First-principles data

One CH4 molecule in SiO$_2$ in the amorphous state (at one cell's lowest site, centred 3 Å from the nearest atom of the undisturbed glass, closest contact H to O 2.44 Å, at rest) was studied in r2SCAN+rVV10 (remark: a learned potential made the glass), where its harmonic vibrational frequency of the guest's highest mode with the glass atoms frozen equals 3170 cm⁻¹, its ω$_{harm}$ of the guest (2nd highest mode, fixed host) equals 3140 cm⁻¹, its 3rd highest harmonic frequency of the guest (host atoms fixed) equals 3120 cm⁻¹, its 4th highest harmonic vibrational wavenumber of the guest in the rigid glass equals 3010 cm⁻¹, its 5th highest harmonic vibrational wavenumber of the guest in the rigid glass equals 1550 cm⁻¹ and its 6th highest harmonic vibrational wavenumber of the guest in the rigid glass equals 1540 cm⁻¹.
Within r2SCAN+rVV10, one Xe atom in hydrogenated amorphous silicon carbonitride (a-SiCN:H, 21 at.% H, Si$_{46}$N$_{32}$C$_{26}$H$_{28}$ cell) (at one cell's lowest site, centred 1.7 Å from the nearest atom of the undisturbed glass, closest contact Xe to H 2.56 Å, at rest) (remark: the glass is a bond-switching model; bonds of the glass change; counted from a lower form of the glass) is found to have a harmonic vibrational frequency of the guest's highest mode with the glass atoms frozen of 80 cm⁻¹, an ω$_{harm}$ of the guest (2nd highest mode, fixed host) of 70 cm⁻¹ and a 3rd highest harmonic frequency of the guest (host atoms fixed) of 30 cm⁻¹.
One He atom in Zr$_2$Al$_2$O$_7$ in the amorphous state (at one cell's bottleneck, in a ring of 2 Al, 2 Zr and 4 O atoms, centred 1.61 Å from the nearest atom of the undisturbed glass, closest contact He to O 2.04 Å, at the transition state) was studied in r2SCAN+rVV10 (remark: a learned potential made the glass; bonds of the glass change), where its harmonic vibrational frequency of the guest's highest mode with the glass atoms frozen equals 790 cm⁻¹ and its ω$_{harm}$ of the guest (2nd highest mode, fixed host) equals 680 cm⁻¹.
One NH3 molecule in F-doped silicon oxide (SiOF) with 7 at.% F (amorphous Si$_{36}$F$_8$O$_{68}$ model) (at one cell's bottleneck, centred 2.37 Å from the nearest atom of the undisturbed glass, closest contact H to F 1.89 Å, at the transition state) was studied in r2SCAN+rVV10 (remark: the glass is a bond-switching model), where its harmonic vibrational frequency of the guest's highest mode with the glass atoms frozen equals 3640 cm⁻¹, its ω$_{harm}$ of the guest (2nd highest mode, fixed host) equals 3610 cm⁻¹, its 3rd highest harmonic frequency of the guest (host atoms fixed) equals 3490 cm⁻¹, its 4th highest harmonic vibrational wavenumber of the guest in the rigid glass equals 1650 cm⁻¹, its 5th highest harmonic vibrational wavenumber of the guest in the rigid glass equals 1630 cm⁻¹ and its 6th highest harmonic vibrational wavenumber of the guest in the rigid glass equals 1030 cm⁻¹.